First-principles data

Formula; Symmetry; Functional; Result
Au₃Ni₂La; No. 44; r²SCAN; "5d orbital population per La atom (occupied states) 2.5; La 5d-band center vs. EF (occupied states) -3.24 eV; 4f orbital population per La atom (occupied states) 0.2; La 4f-band center vs. EF (occupied states) -2.34 eV; 3d orbital population per Ni atom (occupied states) 8.9; Ni 3d-band center vs. EF (occupied states) -1.17 eV"
PaLa₃Rb₄Te₈; No. 166; r²SCAN+rVV10; "5f orbital population per Pa atom (occupied states) 2.0; Pa 5f-band center vs. EF (occupied states) -0.69 eV; 5s orbital population per Te atom (occupied states) 1.7; Te 5s-band center vs. EF (occupied states) -11.57 eV; 5p orbital population per Te atom (occupied states) 4.7; Te 5p-band center vs. EF (occupied states) -3.22 eV"
La4Ni3Sb8; P-4m2; r²SCAN+rVV10; "5s orbital population per Sb atom (occupied states) 1.6; Sb 5s-band center vs. EF (occupied states) -9.29 eV; 5p orbital population per Sb atom (occupied states) 3.5; Sb 5p-band center vs. EF (occupied states) -2.70 eV"
Lu₇Cs₂CCl₁₈; No. 148; r²SCAN+rVV10; "2p orbital population per C atom (occupied states) 3.5; C 2p-band center vs. EF (occupied states) -3.29 eV; 3p orbital population per Cl atom (occupied states) 5.4; Cl 3p-band center vs. EF (occupied states) -5.75 eV"
Al₂Rh₃Mn; No. 164; r²SCAN; "3d orbital population per Mn atom (occupied states) 5.5; Mn 3d-band center vs. EF (occupied states) -2.78 eV; 4d orbital population per Rh atom (occupied states) 8.5; Rh 4d-band center vs. EF (occupied states) -2.84 eV; 3p orbital population per Al atom (occupied states) 2.1; Al 3p-band center vs. EF (occupied states) -3.96 eV"
MoBi₂SbO₈; No. 65; r²SCAN+U; "6s orbital population per Bi atom (occupied states) 1.8; normalized first moment of the occupied Bi 6s projected density of states about the VBM -8.48 eV; 6p orbital population per Bi atom (occupied states) 1.2; normalized first moment of the occupied Bi 6p projected density of states about the VBM -4.81 eV; 4d orbital population per Mo atom (occupied states) 3.5; normalized first moment of the occupied Mo 4d projected density of states about the VBM -4.41 eV"
Co₃Mn₂Ge; No. 164; r²SCAN; "4p orbital population per Ge atom (occupied states) 3.3; Ge 4p-band center vs. EF (occupied states) -4.52 eV"
Al₂In₃F₉; No. 167; r²SCAN; "2p orbital population per F atom (occupied states) 5.6; normalized first moment of the occupied F 2p projected density of states about the VBM -4.18 eV"
Ga₅V₆; No. 194; r²SCAN; "3d orbital population per V atom (occupied states) 3.9; V 3d-band center vs. EF (occupied states) -1.51 eV; 4s orbital population per Ga atom (occupied states) 1.2; Ga 4s-band center vs. EF (occupied states) -6.61 eV; 4p orbital population per Ga atom (occupied states) 2.4; Ga 4p-band center vs. EF (occupied states) -2.93 eV"
C₁₆H₁₃BrO₂S; No. 2; r²SCAN+rVV10; "2p orbital population per C atom (occupied states) 2.8; normalized first moment of the occupied C 2p projected density of states about the VBM -5.06 eV; 1s orbital population per H atom (occupied states) 0.7; normalized first moment of the occupied H 1s projected density of states about the VBM -5.83 eV; 2p orbital population per O atom (occupied states) 4.5; normalized first moment of the occupied O 2p projected density of states about the VBM -4.21 eV"
Bi₂PdFeTi₂; No. 122; r²SCAN; "6s orbital population per Bi atom (occupied states) 1.7; normalized first moment of the occupied Bi 6s projected density of states about the VBM -12.06 eV; 6p orbital population per Bi atom (occupied states) 3.8; normalized first moment of the occupied Bi 6p projected density of states about the VBM -3.82 eV"
tetragonal barium metaplumbate; -; r²SCAN; "5p orbital population per Ba atom (occupied states) 5.9; normalized first moment of the occupied Ba 5p projected density of states about the VBM -10.41 eV; 6s orbital population per Pb atom (occupied states) 0.9; normalized first moment of the occupied Pb 6s projected density of states about the VBM -6.85 eV; 6p orbital population per Pb atom (occupied states) 0.9; normalized first moment of the occupied Pb 6p projected density of states about the VBM -3.15 eV"
Tl3AsS3; R3m; r²SCAN+rVV10; "3p orbital population per S atom (occupied states) 4.5; normalized first moment of the occupied S 3p projected density of states about the VBM -2.20 eV"
Ga₂RhLa₂; No. 12; r²SCAN; "5d orbital population per La atom (occupied states) 2.0; La 5d-band center vs. EF (occupied states) -2.05 eV; 4f orbital population per La atom (occupied states) 0.2; La 4f-band center vs. EF (occupied states) -1.53 eV; 4d orbital population per Rh atom (occupied states) 8.3; Rh 4d-band center vs. EF (occupied states) -2.57 eV"
AlIn₂Ir₂NiZr₃; No. 38; r²SCAN; "5s orbital population per In atom (occupied states) 1.1; In 5s-band center vs. EF (occupied states) -6.24 eV; 5p orbital population per In atom (occupied states) 2.4; In 5p-band center vs. EF (occupied states) -2.97 eV; 3p orbital population per Al atom (occupied states) 2.3; Al 3p-band center vs. EF (occupied states) -3.11 eV"
CuCoZrSi₂; No. 119; r²SCAN; "4d orbital population per Zr atom (occupied states) 3.3; Zr 4d-band center vs. EF (occupied states) -2.75 eV; 3d orbital population per Co atom (occupied states) 8.0; Co 3d-band center vs. EF (occupied states) -2.38 eV; 3d orbital population per Cu atom (occupied states) 9.7; Cu 3d-band center vs. EF (occupied states) -4.47 eV"